formula  space group  system  functional  calculated electronic band gap [eV]
Ti2PdNi3Al2  #115  +3% shear deformation between [001] and [100]  HSEsol+SOC  0.00